Computed values

CuPtSb [Cmce], (010) surface, 12.0 Å film | r2SCAN meta-GGA | E_vac − EF 4.79 eV
BaSrCu₂Si₂(112̄0) surface [P3̄m1], 6.1 Å thick film | r2SCAN meta-GGA | E_vac − EF 2.84 eV
V₃Cu(100) surface [Cmmm], 9.2 Å thick film | r2SCAN meta-GGA | E_vac − EF 3.80 eV
FeCoNi₄(110) surface [Pmm2], 8.0 Å thick film | DFT (PBEsol) | E_vac − EF 5.17 eV
Ti₆Al₂C, (111) slab, ca. 14 Å thick, in the ordered crystal's own setting, outermost Al sites occupied by In | r2SCAN meta-GGA (remark: doubtful) | E_vac − EF 4.30 eV
La₅PSe₄(110) surface [I4/mmm], 9.0 Å thick film | DFT (PBEsol) | E_vac − EF 2.58 eV
Co3NiCu2 [P-6m2], (11-20) surface, 6.2 Å film | HSE06 hybrid DFT (remark: doubtful: the run may have ended in a false, metastable or unconverged electronic or spin state) | E_vac − EF 4.31 eV
Au₂Cu₁₃(001) surface [P1̄], 11.0 Å thick film | HSE06 hybrid DFT | E_vac − EF 4.40 eV